formula	symmetry	system	functional	result
cubic PdIn$_{3}$	Pm$\bar{3}$m, #221	using the PdCd$_{3}$ cell parameters	PBEsol	average nearest-neighbour interatomic distance 2.939 Å; mean distance between the indium site and the 12 closest atoms 2.939 Å
Ga3PAs2	P3m1	+1.5% biaxial strain in the (0001) plane, other dimensions held	PBE	average nearest-neighbour interatomic distance 2.456 Å; shortest P–X distance (X in the first shell) 2.398 Å; longest P bond length in the first coordination shell 2.462 Å